DFT results

r²SCAN gives the F_O–W_In complex in indium gallium zinc oxide [P2/m] (cation-ordered cell, In site with 6 O neighbours (mean In–O 2.19 Å), O site with 1 Ga + 3 In neighbours (mean 2.15 Å), total moment 1 μB at q = +3 and 2 μB at q = +2) (remark: the pair isn't bound at some charges; from an extrapolated curve; such barriers missed their lab check, and real ones can be far lower) an electron capture barrier E_b (classical, CCD, initial charge state q = +3) of 0.13 eV, a Marcus activation energy for electron capture by the defect in charge state +3 of 0.12 eV and a nonradiative hole capture barrier in the Marcus approximation, charge state +2 before capture of 0.12 eV.
LAK on r²SCAN geometries gives a Ga atom (neighbours O at 1.81, 1.88 and 1.92 Å; H at 1.53 Å; nearest metal Zn at 2.75 Å; 1.53 Å from the defect) at an O vacancy with two H 2.1 and 4.1 Å away (charge +2; as one H on metal and a hydroxyl; the missing O was bonded to 1 In and 2 Ga; the metals nearest to the vacant site are Ga at 2.4 Å, In at 2.5 Å, Ga at 2.6 Å, In at 3.2 Å and In at 3.3 Å) in amorphous In-Ga-Zn-O (In:Ga:Zn = 3:2:1) (remark: such values missed their lab check; a learned potential made the glass) a C_Q(⁷¹Ga) of -33.2 MHz and an asymmetry parameter of the nuclear quadrupole interaction of 0.72.
r²SCAN+rVV10 predicts that one H atom on free-standing monolayer 1H-MoS2 with O in place of one S of the upper face (at the transition state for passing through) has a deformation energy E_def of the sheet of 0.45 eV and a total spin magnetic moment of 1 Bohr magnetons.
LAK on r²SCAN geometries gives an O atom (bonded to 3 Ga; 3.00 Å from the defect) at interstitial H (charge -1; as H on metal; nearest metals Ga at 1.5 Å, Ga at 2.5 Å, Ga at 2.8 Å, Ga at 3.2 Å and Ga at 3.4 Å) in amorphous form of Ga2O3 (remark: such values missed their lab check; a learned potential made the glass; usually not the lowest form at this charge) a C_Q(¹⁷O) of 3.14 MHz.
PBEsol gives the band of the O-H stretch of weakly hydrogen-bonded OH bonded to Si (the lower in wavenumber of 2 such; 3 modes per cell) at the reacting site before the step O-SiMe3* + BCl3 → O-BCl2* + SiMe3Cl (earlier: SiMe3(NMe2) binds at O-H and loses NMe2 as HNMe2) on Q³ α-cristobalite SiO2(101) surface (4.9 SiOH nm⁻²) (cell covering 1.6 square nanometres) an average length of the stretching bonds of 0.984 Å.
r²SCAN gives the Ga_Sb–Vac_Sb complex in zinc blende gallium(III) antimonide (charge -1, atom: Ga with 4 Ga at 2.41 to 2.47 Å, part of the defect) a Ga Bader charge q (ground state) of 0.00 e and a change in Ga Bader charge relative to the perfect crystal of -0.31 e.
r²SCAN+rVV10 predicts that the reaction Si-H + H2 → Si-H + H2 of one molecule with one Si-H bond in hydrogenated amorphous silicon carbonitride (SiCN:H) with 21% H (modelled as Si46N32C26H28) (at one 1.47 Å bond picked for a low transition state, with the attacked Si bonded to 1 H, 2 N and 1 C, and the leaving H to 1 Si) (remark: the glass is a bond-switching model; this glass's gap and easiest reactions may be those of defects) has a computed gamma-point energy gap of the simulation cell before exposure to the molecule of 3.06 eV, a computed Γ–Γ gap of the periodic cell at the reactant-complex geometry of 3.04 eV and a computed product-state energy gap of the cell at the Gamma point of 3.06 eV.
r²SCAN+rVV10 on rev-vdW-DF2 geometries predicts that an ordered monolayer of the thiol C10H5F17S (R-SH → RS* + ½ H2, R = 1H,1H,2H,2H-perfluorodecyl) on clean Rh(111) (2.68 molecules per square nanometre, with 1 in the computational cell) (remark: not checked against measurements) has a ΔE_rxn per molecule (vs uncoated surface + gas, negative if favourable) of -3.01 eV and a WF of the uncoated surface of 5.24 eV.
ωB97X-D3(BJ) gives the encounter complex for gas-phase conversion of IrCl3 and Al(C2H5)3 into Ir(C2H5)Cl2 and Al(C2H5)2Cl by ligand exchange (spin multiplicity 3) a d(Al–Cl) for the bond formed by the reaction of 2.35 Å and an Al-Cl Mayer bond order (bond formed by the reaction) of 0.64.
r²SCAN on HSE06 geometries gives the Au_Si–Se_Si complex in elemental silicon-I (charge 0, spin 1/2, about Cs symmetry, nucleus: Si with 4 Si at 2.35 to 2.36 Å, 5.82 Å from the atom with the most spin, mean of 2 alike) (remark: sensitive to the k-mesh) a spin density integrated over the atom's Voronoi cell of 0.015 electrons.
rev-vdW-DF2 predicts that an ordered monolayer of the sulfonic acid C6H6O3S (R-SO3H → RSO3* + H*, R = phenyl, H* on a surface anion) on clean RuO2(110) surface (5.1 molecules per square nanometre, with 2 in the computational cell) (remark: this kind of calculation missed its lab check; r2SCAN+rVV10's magnetism here may be an artefact; such changes were mostly too negative; not every molecule is bonded to the surface; without spin, though the layer may be magnetic) has a Φ_coated − Φ_uncoated of 0.73 eV.
r²SCAN+rVV10 predicts that an adatom of Al on the Se face on free-standing monolayer WSSe (Janus 2H) (remark: not checked against measurements) has a neutral defect formation energy referenced to fcc Al of 2.81 eV.
ωB97X-D3(BJ) predicts that the gas-phase abstraction Ta((CH3)3CN)(N(CH3)2)3 + CH3 → Ta((CH3)3CN)(CH3NCH2)(N(CH3)2)2 + CH4 has a r(C–H) of the reacting bond in the first reactant of 1.10 Å, a Mayer bond order of the first reactant's reacting carbon–hydrogen bond of 0.95, a Hirshfeld charge of Ta in the first reactant of 0.67 e and a C Hirshfeld charge (reaction site, first reactant) of -0.07 e.
PBEsol on HSE06 geometries predicts that interstitial H (charge +1; 1.9 Å into the amorphous Si3N4 from the interface at the N face (000-1) of GaN; nearest its centre are H at 0.0 Å, N at 1.0 Å and H at 1.7 Å) in a stack of Si3N4/GaN structure with polar interfaces (remark: atoms' shifts narrowly missed their lab check; one small model of the interface) has a defect-induced initial-state ΔE_B(N 1s) for one atom at a distance of 3.0 Å from the defect center of 0.38 eV, a defect-induced initial-state ΔE_B(N 1s) for one atom at a distance of 3.1 Å from the defect center of -0.06 eV, a defect-induced initial-state ΔE_B(Si 2p) for one atom at a distance of 3.1 Å from the defect center of 0.39 eV, a defect-induced initial-state ΔE_B(N 1s) for one atom at a distance of 3.3 Å from the defect center of 0.28 eV, a change in N 1s binding energy on introducing the defect (initial-state model, single-atom value, 3rd highest among 3 kinds of site 3.4 Å from the defect centre) of -0.12 eV and an initial-state ΔBE(N 1s) due to the defect (single atom, 2nd highest ΔBE of 3 site types 3.4 Å from defect center) of 0.31 eV.
rev-vdW-DF2 gives cleavage of Al(CH3)BrCl* into Al(CH3)Br* + Cl* on a D0₂₃ ZrAl3(110) slab terminated by Al (remark: this method missed its lab check) a forward barrier E_a,fwd, referenced to the adsorbed reactant of 0.14 eV and a TS energy vs. gas-phase reactant of -1.85 eV.
RPBE on rescaled rev-vdW-DF2 geometries predicts that Co/Si-terminated CoSi2(110) with one Co atom 1.9 Å below the surface replaced by Mg (Mg does not stay on-site when relaxed) (remark: the same calculation in rev-vdW-DF2 missed its lab check on pure metals; a host atom moved far off its site; metastable, as the impurity lies over 1 eV lower away from the site) has a formation energy of substitutional Mg on the Co site, referenced to solid Mg and ferromagnetic solid Co of 2.11 eV and an energy of segregation from the corresponding site 3.8 Å deep to this site (negative if favorable) of -1.00 eV.
PBEsol ΔSCF on r²SCAN geometries predicts that the Zn_Al–Vac_N complex in wurtzite aluminium nitride [P6_3mc] (charge +2, atom: N with 3 Al at 1.85 to 1.88 Å and 1 Zn at 1.93 Å, 1.9 Å from the defect) (remark: such values missed their lab check) has a N 1s core-level shift relative to the perfect crystal of 0.50 eV.
optB86b-vdW on r²SCAN geometries predicts that a vanadium substitutional on niobium in columbium carbide [Fm-3m] has a V magnetic moment of 0 Bohr magnetons.
HSE06-D3(BJ)//r²SCAN+rVV10 gives the etch step (*N)2GeF2 + HF(g) + H2O(g) → (*N)GeF3···*NH + H2O(g) (HF adding across the Ge-N back bond, with H2O as the proton's relay; once the site has reacted with 1 HF; Ge in place of the reacting Si atom; the site also has a dative bond to *NH2) on (0001)-oriented β-Si3N4 covered by NH2 and NH species at respective areal densities of 6.0 and 6.0 per nm² (computational cell spanning 1.50 nm² in the surface plane) (remark: r2SCAN+rVV10 missed its lab check on barriers; a higher saddle may lie on the way) an intrinsic activation barrier (referenced to the adsorbed reactants) of 1.17 eV.
RPBE//r²SCAN+rVV10 gives the etch step (*Ge)GeF3 + H2O(g) → *GeH + GeF3(OH)(g) (H2O breaking the last Ge-Ge back bond; once the site has reacted with 2 F2) on Ge(111) with a monolayer of F (one on each outermost Ge atom) (computational cell spanning 1.25 nm² in the surface plane) (remark: not checked against measurements; an adsorbed atom starts beneath the surface; may include the relief of strain in an etched pit; other bonds change too) an overall reaction energy (isolated reactants to isolated products) of -0.62 eV, a reaction energy before product desorption (relative to isolated reactants) of -0.36 eV and an energy required to desorb the volatile reaction product of -0.25 eV.
DD-PBE0 on HSE06 geometries gives Cd_Al in α-aluminum(III) oxide (charge 0, spin 1/2, about C1 symmetry, nucleus: O with 3 Al at 1.81 to 1.92 Å and 1 Cd at 2.05 Å, 2.81 Å from the atom with the most spin) a Fermi contact hyperfine coupling a_iso of ¹⁷O of -7.78 MHz, an anisotropic part b of the ¹⁷O hyperfine interaction (A∥ = a_iso + 2b) of -11.1 MHz, a ¹⁷O quadrupolar coupling constant C_Q of 2.28 MHz and a spin density integrated over the atom's Voronoi cell of 0.059 electrons.
HSE06 predicts that Na_Si in hafnium(IV) silicate [I4_1/amd] (μ_i = μ_i(pure element) for every species) (remark: not checked against measurements) has a defect formation energy E^f for a mid-gap Fermi level of 8.50 eV, a q minimizing the formation energy E_f(q) at E_F = E_g/2 above the VBM of -3 e, a formation energy E_f of the defect with charge +3 for a Fermi level at the top of the valence band of 7.29 eV, a formation energy E_f of the defect with charge +2 for a Fermi level at the top of the valence band of 8.39 eV, a formation energy E_f of the defect with charge +1 for a Fermi level at the top of the valence band of 9.65 eV and a formation energy E_f of the defect with charge 0 for a Fermi level at the top of the valence band of 11.43 eV.
optB86b-vdW on r²SCAN geometries gives vacancy-mediated migration of gallium in tantalum heminitride [P-31m] (substitutional on the Ta site, paired with V_Ta) (remark: not checked against measurements) a solute–vacancy binding enthalpy at 0 K (positive when the pair is bound) of 0.62 eV.
HSE06 predicts that the Ta_Hf–H_i complex in o-hafnium(IV) oxide [Pca2_1] (charge -1, spin 1/2, about C1 symmetry, nucleus: H with 1 Ta at 1.82 Å and 2 Hf at 2.02 to 2.44 Å, part of the defect, 1.82 Å from the atom with the most spin) (remark: the electron may be partly the host's own) has a ¹H HFC A_xx (principal value of smallest magnitude) of -10.4 MHz, a ¹H hyperfine parameter A_2 (principal values ordered by magnitude) of -29.1 MHz and a strongest principal component of the ¹H hyperfine interaction of -39.3 MHz.
LAK on r²SCAN geometries gives a Zn atom (bonded to 4 O; 3.62 Å from the defect) at interstitial H (charge -1; as H on metal; nearest metals In at 1.8 Å, In at 1.9 Å, Zn at 2.9 Å, Zn at 3.0 Å and Zn at 3.2 Å) in amorphous InZnO_x (In/Zn = 1/1) (remark: such values missed their lab check; a learned potential made the glass; usually not the lowest form at this charge) a C_Q(⁶⁷Zn) of 19.8 MHz.
HSE06 predicts that a vanadium substitutional on lanthanum in hexagonal lanthanum sesquioxide [P-3m1] (charge 0, spin 1, about C3v symmetry, nucleus: O with 1 V at 1.91 Å and 3 La at 2.51 to 2.57 Å, 1.91 Å from the atom with the most spin, mean of 3 alike) has a Fermi contact hyperfine coupling a_iso of ¹⁷O of 2.82 MHz, an anisotropic part b of the ¹⁷O hyperfine interaction (A∥ = a_iso + 2b) of -3.52 MHz, a ¹⁷O quadrupolar coupling constant C_Q of 1.23 MHz, a nuclear quadrupole coupling asymmetry η of 0.73, a spin density integrated over the atom's Voronoi cell of 0.019 electrons and a l = 0 projected spin population in the atom's PAW sphere of -0.001 electrons.
PBE0-D3(BJ)/SMD//B3LYP-D4 gives the cleavage of the Si-H bond of SiH(GeH3)2-H (a cluster model of SiGe) by OH⁻ with N(CH3)4⁺ in aqueous solution (microsolvated by 3 additional H2O, c(preassociated etchant) = 1 mol/L, associative path) (remark: this method missed its lab check) a Gibbs free energy of the reactant complex relative to the separated reactants at 25 °C of 23.6 kJ/mol, a G_rel of the 1st TS (forming Si–O bond, 25 °C, zero at separated reactants) of 50.1 kJ/mol, a ΔG of the first intermediate (adduct) vs. separated reactants at 25 °C of 22.1 kJ/mol, a Gibbs free energy of the second intermediate (bond cleaved, new group on the central atom) relative to the separated reactants at 25 °C of 48.9 kJ/mol and a product-complex free energy at 25 °C, referenced to the free reactants of -50.9 kJ/mol.
r²SCAN+rVV10 gives the reaction ZrBr2* + 2 F* → Zr vacancy + ZrF2Br2(g) at a top Zr atom (originally bonded to 6 F) on ZrF4 in amorphous form (simulation cell with a 1.39 nm² cross-section parallel to the surface) (remark: not checked against measurements; one site of one small amorphous model) an energy change on desorption of the etch product of 2.42 eV.
ωB97M-V//ωB97X-D3(BJ) predicts that the gas-phase ligand exchange PtH2(CH3)Cp + BH3 → PtH3Cp + BH2CH3 (remark: not checked against measurements; a lower saddle may exist; part of the path wasn't followed, so the barrier may be higher) has a ΔH‡(298 K) from separated reactants on the singlet surface of 66.1 kJ/mol.
HSE06 gives F on O's site next to a vacancy of Mg in MgO [Fm-3m] (charge 0, spin 1/2, about C4v symmetry, nucleus: O with 6 Mg at 2.08 to 2.14 Å, 2.94 Å from the atom with the most spin, mean of 4 alike) (remark: HSE06, which gave the structure, may spread the hole too far) a Fermi contact hyperfine coupling a_iso of ¹⁷O of -2.14 MHz, an anisotropic part b of the ¹⁷O hyperfine interaction (A∥ = a_iso + 2b) of -4.95 MHz, a ¹⁷O quadrupolar coupling constant C_Q of -0.72 MHz, a nuclear quadrupole coupling asymmetry η of 0.60, a spin density integrated over the atom's Voronoi cell of 0.027 electrons and a l = 0 projected spin population in the atom's PAW sphere of 0.001 electrons.
r²SCAN ΔSCF on r²SCAN+rVV10 geometries gives a surface In atom (bonded to 5 O, and to N of the adsorbate; 1.3 Å below the adsorbate-free surface's top heavy atom) beside the adsorbed product of the step O-H* + SiH2(NEt2)2 → O-SiH2(NEt2)* + HNEt2 on bixbyite (Ia-3) In2O3 with a hydroxylated (111) face carrying bridging OH at an areal density of 3.4 nm⁻² (adsorption density 0.56 nm⁻²) (remark: its lab check passed, but had no case like this; the product may have lower forms) a XPS chemical shift of In 3d5/2 from the substrate component of 0.20 eV, an initial-state component of the In 3d5/2 binding energy shift with respect to the substrate line of 0.21 eV and a final-state contribution to the In 3d5/2 core-level shift relative to the substrate peak of -0.01 eV.
r²SCAN predicts that In-Gd codoped zincblende AlN with 8.33% and 8.33% of the cations replaced, respectively (zero stress, one Al40In4Gd4N48 special quasirandom structure (SQS)) (remark: not checked against measurements) has a cell length a of 4.499 Å.